First-principles data

Crystal	System	Method	Electron affinity χ [eV]
Bi2S3 (bismuth sulfide)	2D form, two monolayers in the same orientation, sulfur above bismuth	SCAN	5.30